orthorhombic NdCoSi2 (space group Cmcm, orthorhombic) by RPBE -> ΔE_Cl* − ΔE_OH* from RPBE -0.712 eV